At the PBEsol level, Sc-doped wurtzite AlN with Sc on 37.5% of cation sites (stress-free, one quasi-random Al30Sc18N48 cell) shows a lattice constant a of 3.289 Å and a lattice constant c of 4.971 Å.
According to rev-vdW-DF2, CH₃CH(CH₂)NCHCNCCH₂(ads) → CH₃CH(CH₂)NCHCNC(ads) + CH₂(ads) on δ-Ni₂Si(100) with Ni termination, axes b < a < c has a C-C distance in the transition state (breaking bond) of 2.10 Å, a magnitude of the transition state's imaginary frequency (rigid slab) of 259 cm-1, a net Bader charge on the adsorbate in the transition state of -1.98 e and a zero-point correction to the forward barrier of -0.08 eV.